DFT results

LaTeO4F (No. 12) / DFT-PBEsol / Hill-averaged shear modulus GH 12.36 GPa / Young's modulus (Voigt–Reuss–Hill average) 33.91 GPa / Poisson's ratio (Voigt–Reuss–Hill average) 0.372 / polycrystalline longitudinal elastic wave velocity vl 3.665 km/s / aggregate shear-wave velocity VS 1.655 km/s
NbCrMo (Imma) / PET-OMat-S (machine-learned potential) / Hill-averaged shear modulus GH 48.58 GPa / Young's modulus (Voigt–Reuss–Hill average) 135.4 GPa / maximum zone-centre vibrational frequency of the computational cell 355.3 cm⁻¹ / excess enthalpy over a mechanical mixture of Fd-3m NbCr2 and Fd-3m NbMo2 4.505 meV/atom / Poisson's ratio (Voigt–Reuss–Hill average) 0.394 / polycrystalline longitudinal elastic wave velocity vl 5.708 km/s
Nb8Fe (Fmmm) / MACE-MPA-0 (machine-learned potential) / Hill-averaged shear modulus GH 31.00 GPa / Young's modulus (Voigt–Reuss–Hill average) 87.98 GPa / Poisson's ratio (Voigt–Reuss–Hill average) 0.419 / polycrystalline longitudinal elastic wave velocity vl 5.130 km/s / aggregate shear-wave velocity VS 1.917 km/s / ΘD (elastic) 249.6 K
ZnTlLiSe2 (No. 156) / rVV10 / Hill-averaged shear modulus GH 18.21 GPa / Young's modulus (Voigt–Reuss–Hill average) 46.80 GPa / C11 63.59 GPa / C12 24.69 GPa